{"compound": "monoclinic TiSiCO₆", "space_group": "P2", "method": "DFT-PBE", "remark": "doubtful", "hole mass (harmonic mean over directions) [m_e]": 2.027}
{"compound": "Sb8Se6Te5S", "system": "sheet, +3% biaxial strain in its plane", "method": "DFT (LDA)", "hole mass (harmonic mean over directions) [m_e]": 0.276, "energy relative to the unstrained cell [meV/atom]": 9.259, "mean in-plane stress, positive in tension [N/m]": 2.137}
{"compound": "monoclinic AlGa₃N₄", "space_group": "Pm", "system": "P = 16 GPa", "method": "DFT-PBE", "hole mass (harmonic mean over directions) [m_e]": 0.616}
{"compound": "Ba2SrTi3O9", "space_group": "Cm", "system": "+1% biaxial strain in the (001) plane, other dimensions held", "method": "DFT-PBE", "remark": "doubtful", "hole mass (harmonic mean over directions) [m_e]": 1.544}
{"compound": "tetragonal Ti₂SrBaO₆", "space_group": "P4/mmm", "system": "[110], [001] shear strain component = +4.5%", "method": "DFT-PBEsol", "hole mass (harmonic mean over directions) [m_e]": 1.167, "energy relative to the unstrained cell [meV/atom]": 8.461, "shear stress [GPa]": 5.069}
{"compound": "tetragonal Hf₂PbBaO₆", "space_group": "P4/mmm", "system": "[100], [001] shear strain component = +1.8%", "method": "DFT-r2SCAN", "remark": "doubtful", "hole mass (harmonic mean over directions) [m_e]": 1.576}
{"compound": "monoclinic BiLiI₄", "space_group": "C2/m", "method": "DFT-PBE", "remark": "doubtful", "hole mass (harmonic mean over directions) [m_e]": 2.444}
{"compound": "tetragonal InYN₂", "space_group": "I4₁/amd", "method": "MS2", "hole mass (harmonic mean over directions) [m_e]": 0.624}
{"compound": "tetragonal MgSnS₂", "space_group": "P4mm", "method": "DFT (LDA)", "hole mass (harmonic mean over directions) [m_e]": 0.711}
{"compound": "monoclinic Ge₂Sn₃SiN₈", "space_group": "Pm", "system": "-1.5% equibiaxial strain in (100)", "method": "DFT-r2SCAN", "remark": "doubtful", "hole mass (harmonic mean over directions) [m_e]": 1.884}
{"compound": "rhombohedral InGaO₃", "space_group": "R32", "method": "DFT-r2SCAN", "remark": "doubtful", "hole mass (harmonic mean over directions) [m_e]": 2.521}
{"compound": "rhombohedral Zn₃MgS₃Se", "space_group": "R3m", "system": "uniaxial strain ∥ [11̄00]: +1%", "method": "DFT-PBEsol", "hole mass (harmonic mean over directions) [m_e]": 0.382, "energy relative to the unstrained cell [meV/atom]": 0.456, "uniaxial stress, positive in tension [GPa]": 0.791}
{"compound": "cubic AuYTl₂Cl₆", "space_group": "Fm3̄m", "method": "DFT-PBEsol", "hole mass (harmonic mean over directions) [m_e]": 0.823}
{"compound": "NaLiNb2O6", "space_group": "R3", "system": "+3.6% biaxial strain in the (0001) plane", "method": "rev-vdW-DF2", "remark": "doubtful", "hole mass (harmonic mean over directions) [m_e]": 2.977}
{"compound": "In₄TeSeS₂", "system": "two-dimensional (2D) nanosheet, uniaxial ΔL/L_0 = -1% along the in-plane direction orthogonal to a shortest lattice vector", "method": "DFT-PBEsol", "remark": "doubtful", "hole mass (harmonic mean over directions) [m_e]": 0.297}
{"compound": "trigonal CuNa₂ClBr₂", "space_group": "P3m1", "method": "DFT-PBE", "hole mass (harmonic mean over directions) [m_e]": 2.315}
{"compound": "orthorhombic TiZrMgO₅", "space_group": "Amm2", "system": "[100], [010] shear strain component = +3%", "method": "DFT (LDA)", "hole mass (harmonic mean over directions) [m_e]": 2.924}
{"compound": "trigonal BiMgCsH₆", "space_group": "P3m1", "method": "DFT-PBEsol", "hole mass (harmonic mean over directions) [m_e]": 1.588}
{"compound": "rhombohedral ZnPbI₄", "space_group": "R3̄m", "method": "PBE+D3(BJ)", "hole mass (harmonic mean over directions) [m_e]": 0.737, "shear modulus (Hill average) [GPa]": 5.48, "Young's modulus (Hill average) [GPa]": 14.79, "elastic constant C11 [GPa]": 29.48, "elastic constant C12 [GPa]": 20.42}
{"compound": "trigonal LuYO₃", "space_group": "P3m1", "system": "-2% equibiaxial strain in (0001)", "method": "DFT-r2SCAN", "hole mass (harmonic mean over directions) [m_e]": 0.958, "mean in-plane stress, positive in tension [GPa]": -6.599}
{"compound": "orthorhombic Hf₂ZrBa₃O₉", "space_group": "Cmmm", "method": "DFT-PBE", "remark": "doubtful", "hole mass (harmonic mean over directions) [m_e]": 1.206}
{"compound": "Li7TaO6", "space_group": "R3", "system": "+1.5% uniaxial strain along [0001]", "method": "DFT (LDA)", "hole mass (harmonic mean over directions) [m_e]": 1.132, "energy relative to the unstrained cell [meV/atom]": 0.887, "uniaxial stress, positive in tension [GPa]": 2.410}
{"compound": "rhombohedral ZnCd₅S₆", "space_group": "R3", "system": "-3% equibiaxial strain in (0001)", "method": "DFT-PBEsol", "hole mass (harmonic mean over directions) [m_e]": 0.339, "mean in-plane stress, positive in tension [GPa]": -3.175}
{"compound": "HfGe2SiO8", "space_group": "Imm2", "system": "at 4 GPa", "method": "rSCAN", "hole mass (harmonic mean over directions) [m_e]": 1.502}
{"compound": "PbCaTi2O6", "space_group": "I-42m", "method": "PW91", "remark": "doubtful", "hole mass (harmonic mean over directions) [m_e]": 0.995}
{"compound": "tetragonal AlAgTe₂", "space_group": "I4̄2d", "method": "DFT-PBE", "hole mass (harmonic mean over directions) [m_e]": 0.247}
{"compound": "orthorhombic HgCd₄S₅", "space_group": "Imm2", "method": "DFT-PBEsol", "hole mass (harmonic mean over directions) [m_e]": 0.212, "shear modulus (Hill average) [GPa]": 17.28, "Young's modulus (Hill average) [GPa]": 47.38}
{"compound": "rutile SnO₂", "space_group": "P4₂/mnm", "method": "DFT-PBEsol", "hole mass (harmonic mean over directions) [m_e]": 1.382}
{"compound": "orthorhombic Zr₃HfO₈", "space_group": "Immm", "method": "DFT-PBE", "hole mass (harmonic mean over directions) [m_e]": 2.041}
{"compound": "rhombohedral Al₂Ga₂InP₅", "space_group": "R3m", "system": "+1.5% equibiaxial strain in (112̄0)", "method": "DFT-PBE", "hole mass (harmonic mean over directions) [m_e]": 0.282, "energy relative to the unstrained cell [meV/atom]": 5.133, "mean in-plane stress, positive in tension [GPa]": 2.388}
{"compound": "MgPbCl2Br2", "space_group": "Cm", "method": "PBE+D3(BJ)", "hole mass (harmonic mean over directions) [m_e]": 1.066}
{"compound": "tetragonal Mn₂CdO₄", "space_group": "I4₁/a", "method": "DFT-r2SCAN", "remark": "not the ground state", "hole mass (harmonic mean over directions) [m_e]": 1.771, "largest spin moment on one atom [μB]": 3.748}